Computed values

a-InGaZnO4 (cooling rate 3 K/ps), In atom (neighbours O at 2.08, 2.14, 2.15, 2.22, 2.24 and 2.30 Å; nearest metal Zn at 2.92 Å; 4.73 Å from the defect) at an O vacancy (charge +1; the missing O was bonded to 1 Ga and 2 Zn; nearest metals Ga at 1.8 Å, Zn at 2.1 Å, Zn at 2.1 Å, Zn at 3.2 Å and Zn at 3.5 Å) by LAK on r2SCAN geometries (remark: not checked against measurements; a learned potential made the glass; the isotropic part lacks core polarization; this form is never the stable one in HSE06) -> isotropic hyperfine constant A_iso of ¹¹⁵In 74.3 MHz, smallest-magnitude principal value of the ¹¹⁵In hyperfine tensor 73.0 MHz, ¹¹⁵In HFCC (intermediate-magnitude principal component) 74.0 MHz, ¹¹⁵In HFCC (largest-magnitude principal component) 75.8 MHz